Computed values

Crystal & System & Theory & Remark & Transition level below conduction band (+1/-1) [eV] \\
\hline
substitutional fluorine impurity (F_O) in amorphous InGaZnO₄ prepared by melt quenching at 3 K/ps & mean over sites & DD-PBE0 & a learned potential made the glass; not checked against measurements; some sites trap no further electrons; some of its traps are shallow in r2SCAN, and may ionise in a larger cell & -0.33 \\